First-principles data

Compound; Symmetry; Theory; Smallest first-neighbour distance of potassium [Å]; Distance from potassium to the furthest atom in its first coordination sphere [Å]
Rb2K2AuBr2Cl; P2/m, #10; HSE06; 3.351; 3.454